First-principles data

MoF₅(g) + 5/2 H₂O(g) → Mo(s) + 5/4 O₂(g) + 5 HF(g) | r2SCAN+rVV10//rev-vdW-DF2 (remark: this method missed its lab check, putting depositions too far uphill) | electronic reaction energy ΔEr 7.06 eV | ΔG at 200 °C with each gas at 1 bar 5.34 eV | ΔG at 300 °C with each gas at 1 bar 5.01 eV | ΔG at 400 °C with each gas at 1 bar 4.68 eV
reaction Rh(acac)(cod)(g) + 11 O2(g) → Rh(s) + 11 CO2(g) + 2 CO(g) + 19/2 H2(g), acac: acetylacetonate, cod: 1,5-cyclooctadiene | RPBE//rev-vdW-DF2 (remark: this method missed its lab check, putting depositions too far uphill) | electronic reaction energy ΔEr -39.96 eV | ΔG at 200 °C with each gas at 1 bar -47.96 eV | ΔG at 300 °C with each gas at 1 bar -49.28 eV | ΔG at 400 °C with each gas at 1 bar -50.63 eV
the reaction Ni(acac)2(g) + 2 SiH3N(CH3)2(g) → NiSi2(s) + 2 CH3C(O)CHCCH2(g) + 2 CH3NCH2(g) + 3 H2(g) + 2 H2O(g), acac: acetylacetonate | r2SCAN+rVV10//rev-vdW-DF2 (remark: this method missed its lab check, putting depositions too far uphill) | electronic reaction energy ΔEr 5.66 eV | ΔG at 200 °C with each gas at 1 bar 0.83 eV | ΔG at 300 °C with each gas at 1 bar -0.06 eV | ΔG at 400 °C with each gas at 1 bar -0.95 eV
reaction Ir(MeCp)(chd)(g) + 9/2 H2(g) → Ir(s) + 6 C2H4(g), chd: 1,3-cyclohexadiene | rev-vdW-DF2 (remark: this method missed its lab check, putting depositions too far uphill) | electronic reaction energy ΔEr 0.55 eV | ΔG at 200 °C with each gas at 1 bar -0.30 eV | ΔG at 300 °C with each gas at 1 bar -0.58 eV | ΔG at 400 °C with each gas at 1 bar -0.83 eV
reaction Ru(EtCp)(dmpd)(g) + 4 CH3CH2OH(g) → Ru(s) + 4 CH3CHO(g) + 7 C2H4(g), dmpd: 2,4-dimethylpentadienyl | rev-vdW-DF2 (remark: this method missed its lab check, putting depositions too far uphill) | electronic reaction energy ΔEr 5.88 eV | ΔG at 200 °C with each gas at 1 bar 0.17 eV | ΔG at 300 °C with each gas at 1 bar -0.86 eV | ΔG at 400 °C with each gas at 1 bar -1.88 eV
reaction Ir(acac)(CO)2(g) + AlH(CH3)2(g) → IrAl(s) + CH3C(O)CHCCH2(g) + 1/3 CH3CCH(g) + 3 CO(g) + 10/3 H2(g), acac: acetylacetonate | optB88-vdW//rev-vdW-DF2 (remark: this method missed its lab check, putting depositions too far uphill) | electronic reaction energy ΔEr 3.81 eV | ΔG at 200 °C with each gas at 1 bar -0.46 eV | ΔG at 300 °C with each gas at 1 bar -1.20 eV | ΔG at 400 °C with each gas at 1 bar -1.94 eV
the reaction TaCp(CO)4(g) + 4 SiH3Cl(g) → TaSi2(s) + 2 SiH2Cl2(g) + 5/2 C2H4(g) + 4 CO(g) + 3/2 H2(g) | optB88-vdW//rev-vdW-DF2 (remark: this method missed its lab check, putting depositions too far uphill) | electronic reaction energy ΔEr 2.28 eV | ΔG at 200 °C with each gas at 1 bar -1.04 eV | ΔG at 300 °C with each gas at 1 bar -1.73 eV | ΔG at 400 °C with each gas at 1 bar -2.41 eV
reaction 2 Al(CH3CH(CH2)CH3)3(g) + 1/2 [RhCl(PF3)2]2(g) → RhAl(s) + Al(CH3CH(CH2)CH3)2Cl(g) + 4 CH3C(CH2)CH3(g) + 2 PF3(g) + 2 H2(g) | rev-vdW-DF2 (remark: this method missed its lab check, putting depositions too far uphill) | electronic reaction energy ΔEr 0.49 eV | ΔG at 200 °C with each gas at 1 bar -4.94 eV | ΔG at 300 °C with each gas at 1 bar -5.92 eV | ΔG at 400 °C with each gas at 1 bar -6.90 eV
reaction Ti(CH3CH(CH3)O)4(g) + 2 SiH3N(CH3)2(g) → TiSi2(s) + 4 CH3C(CH3)O(g) + 2 CH3NCH2(g) + 6 H2(g) | r2SCAN+rVV10//rev-vdW-DF2 (remark: this method missed its lab check, putting depositions too far uphill) | electronic reaction energy ΔEr 9.09 eV | ΔG at 200 °C with each gas at 1 bar 1.90 eV | ΔG at 300 °C with each gas at 1 bar 0.65 eV | ΔG at 400 °C with each gas at 1 bar -0.61 eV
reaction 3 Rh(acac)(CO)2(g) + 8 SiH2I2(g) → Rh3Si4(s) + 4 SiI4(g) + 3 CH3CCH(g) + 3 CH2CO(g) + 6 CO(g) + 13/2 H2(g) + 3 H2O(g), acac: acetylacetonate | RPBE//rev-vdW-DF2 (remark: this method missed its lab check, putting depositions too far uphill) | electronic reaction energy ΔEr 7.56 eV | ΔG at 200 °C with each gas at 1 bar -2.64 eV | ΔG at 300 °C with each gas at 1 bar -4.56 eV | ΔG at 400 °C with each gas at 1 bar -6.47 eV
overall reaction WBr₅(g) + (13/4) SiH₂Cl₂(g) = WSi₂(s) + (5/4) SiBr₄(g) + (13/2) HCl(g) | optB88-vdW//rev-vdW-DF2 (remark: this method missed its lab check, putting depositions too far uphill) | electronic reaction energy ΔEr 1.86 eV | ΔG at 200 °C with each gas at 1 bar -0.06 eV | ΔG at 300 °C with each gas at 1 bar -0.43 eV | ΔG at 400 °C with each gas at 1 bar -0.81 eV
reaction 2 NiAl(s) + Al(C2H5)3(g) → Ni2Al3(s) + 9/4 C(s) + 15/4 CH4(g) | RPBE//rev-vdW-DF2 (remark: this method missed its lab check, putting depositions too far uphill) | electronic reaction energy ΔEr -2.52 eV | ΔG at 200 °C with each gas at 1 bar -3.95 eV | ΔG at 300 °C with each gas at 1 bar -4.22 eV | ΔG at 400 °C with each gas at 1 bar -4.48 eV
reaction Sc(N(CH3)2)3(g) + 3 [Al(CH3)2Cl]2(g) + 3 H2(g) → Al3Sc(s) + 3 Al(CH3)Cl2(g) + 3 HCN(g) + 12 CH4(g) | RPBE//rev-vdW-DF2 (remark: this method missed its lab check, putting depositions too far uphill) | electronic reaction energy ΔEr -1.04 eV | ΔG at 200 °C with each gas at 1 bar -8.12 eV | ΔG at 300 °C with each gas at 1 bar -9.55 eV | ΔG at 400 °C with each gas at 1 bar -10.95 eV
the reaction 5 Al(C2H5)3(g) + TiBr4(g) → TiAl(s) + 4 Al(C2H5)2Br(g) + 7/2 C2H4(g) + 7/2 C2H6(g) | optB88-vdW//rev-vdW-DF2 (remark: this method missed its lab check, putting depositions too far uphill) | electronic reaction energy ΔEr -0.05 eV | ΔG at 200 °C with each gas at 1 bar -3.16 eV | ΔG at 300 °C with each gas at 1 bar -3.78 eV | ΔG at 400 °C with each gas at 1 bar -4.37 eV